Within r²SCAN, PtZn₂O₄ (space group No. 95) (at T = 300 K) is found to have a phonon thermal conductivity (κph) of 20 W m-1 K-1, a κ_lat without phonon-isotope scattering of 20 W m-1 K-1, a lattice thermal conductivity κL for 100 nm grains of 6.6 W m-1 K-1, a phonon thermal diffusivity of 7.0 mm²/s, an isochoric heat capacity Cv of 2.86 MJ/(m³ K) and an anharmonic linewidth/frequency (heat-capacity-weighted, %) of 1.5. Within r²SCAN, In₂CaO₄ (space group No. 227) (at T = 300 K) is found to have a phonon thermal conductivity (κph) of 15 W m-1 K-1, a κ_lat without phonon-isotope scattering of 15 W m-1 K-1, a lattice thermal conductivity κL for 100 nm grains of 6.8 W m-1 K-1, a phonon thermal diffusivity of 6.2 mm²/s, an isochoric heat capacity Cv of 2.35 MJ/(m³ K) and an anharmonic linewidth/frequency (heat-capacity-weighted, %) of 1.6. Within r²SCAN, Y₂Ba₂O₅ (space group No. 12) (at T = 300 K) is found to have an a-axis phonon thermal conductivity κph of 4.8 W m-1 K-1, a lattice thermal conductivity along the b axis of 5.1 W m-1 K-1 and a κL along c of 3.6 W m-1 K-1. cubic Tm₂O₃ (at T = 600 K) was studied in r²SCAN, where its phonon thermal conductivity (κph) equals 6.9 W m-1 K-1, its κ_lat without phonon-isotope scattering equals 6.9 W m-1 K-1, its lattice thermal conductivity κL for 100 nm grains equals 4.3 W m-1 K-1, its phonon thermal diffusivity equals 2.5 mm²/s, its isochoric heat capacity Cv equals 2.79 MJ/(m³ K) and its anharmonic linewidth/frequency (heat-capacity-weighted, %) equals 2.8. Within r2SCAN+rVV10, SnMg₂SiAs₄ (space group No. 82) (at T = 600 K) is found to have a phonon thermal conductivity (κph) of 6.0 W m-1 K-1, a κ_lat without phonon-isotope scattering of 6.0 W m-1 K-1, a lattice thermal conductivity κL for 100 nm grains of 3.0 W m-1 K-1, a phonon thermal diffusivity of 3.7 mm²/s, an isochoric heat capacity Cv of 1.60 MJ/(m³ K) and an anharmonic linewidth/frequency (heat-capacity-weighted, %) of 1.7. SrMnPtO6 (space group P312) (at 600 K) was studied in r²SCAN, where its phonon thermal conductivity (κph) equals 3.0 W m-1 K-1, its κ_lat without phonon-isotope scattering equals 3.0 W m-1 K-1, its lattice thermal conductivity κL for 100 nm grains equals 2.5 W m-1 K-1, its phonon thermal diffusivity equals 1.0 mm²/s, its isochoric heat capacity Cv equals 2.88 MJ/(m³ K) and its anharmonic linewidth/frequency (heat-capacity-weighted, %) equals 3.1. MoY₂O₆ (space group No. 15) (at T = 600 K) was studied in r²SCAN, where its a-axis phonon thermal conductivity κph equals 1.9 W m-1 K-1, its lattice thermal conductivity along the b axis equals 1.7 W m-1 K-1 and its κL along c equals 2.2 W m-1 K-1. Within r²SCAN, NdLiP₄O₁₂ (space group No. 15) (at T = 600 K) is found to have a phonon thermal conductivity (κph) of 1.8 W m-1 K-1, a κ_lat without phonon-isotope scattering of 1.8 W m-1 K-1, a lattice thermal conductivity κL for 100 nm grains of 1.6 W m-1 K-1, a phonon thermal diffusivity of 0.67 mm²/s, an isochoric heat capacity Cv of 2.75 MJ/(m³ K) and an anharmonic linewidth/frequency (heat-capacity-weighted, %) of 3.8. CdAg₂SiS₄ (space group No. 31) (at T = 300 K) was studied in r²SCAN, where its phonon thermal conductivity (κph) equals 0.74 W m-1 K-1, its κ_lat without phonon-isotope scattering equals 0.74 W m-1 K-1, its lattice thermal conductivity κL for 100 nm grains equals 0.54 W m-1 K-1, its phonon thermal diffusivity equals 0.44 mm²/s, its isochoric heat capacity Cv equals 1.67 MJ/(m³ K) and its anharmonic linewidth/frequency (heat-capacity-weighted, %) equals 4.9. Al₁₁ZnLaO₁₉ (space group No. 186) (at T = 600 K) was studied in r²SCAN, where its a-axis phonon thermal conductivity κph equals 4.2 W m-1 K-1, its lattice thermal conductivity along the b axis equals 4.2 W m-1 K-1 and its κL along c equals 3.4 W m-1 K-1. Within r2SCAN+rVV10, ordered In₀.₅Al₀.₅Sb (space group No. 122) (at T = 300 K) is found to have an a-axis phonon thermal conductivity κph of 15 W m-1 K-1, a lattice thermal conductivity along the b axis of 15 W m-1 K-1 and a κL along c of 14 W m-1 K-1. perovskite GaLuO₃ (at T = 300 K) was studied in r²SCAN, where its a-axis phonon thermal conductivity κph equals 6.1 W m-1 K-1, its lattice thermal conductivity along the b axis equals 6.0 W m-1 K-1 and its κL along c equals 6.7 W m-1 K-1. Within r2SCAN+rVV10, PrYbSe3 (space group Cmcm) (at 600 K) is found to have an a-axis phonon thermal conductivity κph of 1.6 W m-1 K-1, a lattice thermal conductivity along the b axis of 0.78 W m-1 K-1 and a κL along c of 0.82 W m-1 K-1. Within r²SCAN, AlCu₂BSe₄ (space group No. 82) (at T = 600 K) is found to have an a-axis phonon thermal conductivity κph of 2.3 W m-1 K-1, a lattice thermal conductivity along the b axis of 2.3 W m-1 K-1 and a κL along c of 2.5 W m-1 K-1. Within r2SCAN+rVV10, GaAgGeSe₄ (space group No. 82) (at T = 300 K) is found to have a phonon thermal conductivity (κph) of 2.1 W m-1 K-1, a κ_lat without phonon-isotope scattering of 2.1 W m-1 K-1, a lattice thermal conductivity κL for 100 nm grains of 1.3 W m-1 K-1, a phonon thermal diffusivity of 1.3 mm²/s, an isochoric heat capacity Cv of 1.55 MJ/(m³ K) and an anharmonic linewidth/frequency (heat-capacity-weighted, %) of 2.1. Within r²SCAN, PbNa₆O₅ (space group No. 107) (at T = 300 K) is found to have a phonon thermal conductivity (κph) of 2.8 W m-1 K-1, a κ_lat without phonon-isotope scattering of 2.8 W m-1 K-1, a lattice thermal conductivity κL for 100 nm grains of 2.3 W m-1 K-1, a phonon thermal diffusivity of 1.1 mm²/s, an isochoric heat capacity Cv of 2.62 MJ/(m³ K) and an anharmonic linewidth/frequency (heat-capacity-weighted, %) of 4.6. NiPtHfO6 (space group P42nm) (at 600 K) was studied in r2SCAN+U, where its phonon thermal conductivity (κph) equals 3.2 W m-1 K-1, its κ_lat without phonon-isotope scattering equals 3.2 W m-1 K-1, its lattice thermal conductivity κL for 100 nm grains equals 2.5 W m-1 K-1, its phonon thermal diffusivity equals 0.94 mm²/s, its isochoric heat capacity Cv equals 3.42 MJ/(m³ K) and its anharmonic linewidth/frequency (heat-capacity-weighted, %) equals 3.3. B₂AsP (space group No. 115) (at T = 300 K) was studied in r²SCAN, where its a-axis phonon thermal conductivity κph equals 440 W m-1 K-1, its lattice thermal conductivity along the b axis equals 440 W m-1 K-1 and its κL along c equals 330 W m-1 K-1. TiMn₃Se₆ (space group No. 146) (at T = 300 K) was studied in r²SCAN (remark: metallic, and in good metals electrons carry most of the heat; the lattice part leaves out scattering by electrons, so may be too high), where its a-axis phonon thermal conductivity κph equals 1.7 W m-1 K-1, its lattice thermal conductivity along the b axis equals 1.7 W m-1 K-1 and its κL along c equals 2.4 W m-1 K-1. SrZrO3 (space group Pnma) (at 300 K) was studied in r²SCAN, where its phonon thermal conductivity (κph) equals 3.8 W m-1 K-1, its κ_lat without phonon-isotope scattering equals 3.9 W m-1 K-1, its lattice thermal conductivity κL for 100 nm grains equals 2.9 W m-1 K-1, its phonon thermal diffusivity equals 1.6 mm²/s, its isochoric heat capacity Cv equals 2.45 MJ/(m³ K) and its anharmonic linewidth/frequency (heat-capacity-weighted, %) equals 3.1. Experiment gives SrZrO3 (Pnma) a thermal conductivity of 0.0226 W/(cm K) (ceramic, 298.2 K, 88% dense). WSb₂O₆ (space group No. 4) (at T = 600 K) was studied in r²SCAN, where its a-axis phonon thermal conductivity κph equals 1.8 W m-1 K-1, its lattice thermal conductivity along the b axis equals 1.3 W m-1 K-1 and its κL along c equals 1.5 W m-1 K-1. UCaBa₂O₆ (space group No. 14) (at T = 300 K) was studied in r²SCAN, where its a-axis phonon thermal conductivity κph equals 1.6 W m-1 K-1, its lattice thermal conductivity along the b axis equals 1.6 W m-1 K-1 and its κL along c equals 1.4 W m-1 K-1. orthorhombic SiAs2 (space group Pbam) (at 300 K) was studied in r2SCAN+rVV10, where its phonon thermal conductivity (κph) equals 17 W m-1 K-1, its κ_lat without phonon-isotope scattering equals 17 W m-1 K-1, its lattice thermal conductivity κL for 100 nm grains equals 8.3 W m-1 K-1, its phonon thermal diffusivity equals 11 mm²/s, its isochoric heat capacity Cv equals 1.58 MJ/(m³ K) and its anharmonic linewidth/frequency (heat-capacity-weighted, %) equals 0.42. IrPSe (space group No. 29) (at T = 300 K) was studied in r²SCAN, where its a-axis phonon thermal conductivity κph equals 34 W m-1 K-1, its lattice thermal conductivity along the b axis equals 27 W m-1 K-1 and its κL along c equals 35 W m-1 K-1.